Crystal & Space group & Case & Functional & Remark & Result \\
\hline
rutile GeO2 & P4_2/mnm, No. 136 & defect pair of Si at the Ge position and F at the O position (Si_Ge–F_O) & hybrid DFT (HSE06) & - & binding energy for F_O^• + Si_Ge^× ⇌ (F_O–Si_Ge)^• (positive = bound) 0.12 eV \\
Mg6Se5S & C2/m, No. 12 & Li at the Mg position (Li_Mg), lattice site 8j, frac. coords. 0.24 0.34 0.75, grown under conditions where the defect forms most readily & r2SCAN with HSE06 band edges & further charges may be stable & defect formation energy at mid-gap -0.29 eV \\
CdO & Fm-3m & (311) surface, ending in half a plane of O over Cd & DFT (r2SCAN) & - & tensile surface stress τ averaged over in-plane directions 0.6 N/m \\
SiP2O7 & P6_3/m, No. 176 & N at the O position (N_O), crystallographic site 2c: x/a = 1/3, y/b = 2/3, z/c = 0.25 & hybrid DFT (HSE06) & - & (+/0) CTL above the VBM 0.71 eV; (+/0) CTL below the CBM 7.48 eV; (0/-) CTL above the VBM 2.43 eV; (0/-) CTL below the CBM 5.76 eV \\